Simulation summary

crystal, method, remark, mass density (ρ) [g/cm3], E-modulus [GPa], mean number of nearest neighbours, mean nearest-neighbour bond distance [Å], per-atom formation energy [eV per atom]
amorphous Ge18Ga16Te66, r2SCAN+rVV10, a learned potential made the glass, 5.389, 23.508, 2.900, 2.687, -0.080
amorphous Ge26Sn5Se69, r2SCAN+rVV10, a learned potential made the glass, 4.328, 16.536, 2.600, 2.409, -0.201